Computed values

r2SCAN+rVV10 predicts that GaN(0001) with 75% of the surface Ga atoms terminated by OH and 25% by H$_{2}$O, after adsorption of 3.8 HF/nm² (simulation cell with a 1.05 nm² cross-section parallel to the surface) (remark: a rebuilt layer, which a real surface needn't reach; the polar slab has an unscreened field; the starting surface has a lower form) has a mean Bader charge (added F bonded to 1 Ga) of -0.78 e and a mean F-Ga bond length (added F bonded to 1 Ga) of 1.814 Å. RPBE gives TaN (tantalum mononitride) (P$\bar{6}$2m) (ε-phase, [0001] tension, all other stress components relaxed) (remark: past the first instability in r2SCAN) a true tensile stress (at 20% tensile strain) of 59.1 GPa, a true tensile stress (at 22.5% tensile strain) of 62.3 GPa, a true tensile stress (at 25% tensile strain) of 65.1 GPa, a true tensile stress (at 27.5% tensile strain) of 67.3 GPa, a true tensile stress (at 30% tensile strain) of 68.9 GPa and a true tensile stress (at 32.5% tensile strain) of 69.2 GPa. PBEsol gives LiTaO$_{3}$ (lithium tantalate) (R3c) (structure type LiNbO$_{3}$, equal biaxial tensile strain parallel to (11$\bar{2}$0), stress-free along the normal) a mean in-plane true stress (at 0.8% biaxial strain) of 2.29 GPa, a mean in-plane true stress (at 2% biaxial strain) of 5.41 GPa, a mean in-plane true stress (at 4% biaxial strain) of 9.61 GPa and a mean in-plane true stress (at 6% biaxial strain) of 12.4 GPa. G0W0@ωB97X-D3(BJ)//ωB97X-D3(BJ) predicts that gaseous Mo(O)H2 (name: dihydridooxomolybdenum) (remark: not checked against measurements) has a binding energy of occupied level 1 (counted from the highest, with levels of like energy grouped) of 9.5 eV, a binding energy of occupied level 2 (counted from the highest, with levels of like energy grouped) of 10.1 eV, a binding energy of occupied level 3 (counted from the highest, with levels of like energy grouped) of 10.9 eV, a binding energy of occupied level 4 (counted from the highest, with levels of like energy grouped) of 12.2 eV, a binding energy of occupied level 5 (counted from the highest, with levels of like energy grouped) of 12.6 eV and a binding energy of occupied level 6 (counted from the highest, with levels of like energy grouped) of 14.0 eV.